Simulation summary

With r2SCAN, we obtain for Co2NiSn3 in C2/m (on the lattice of Co2NiAl3) a lowest optical phonon frequency at Γ (imaginary shown as negative) of 78.74 cm-1.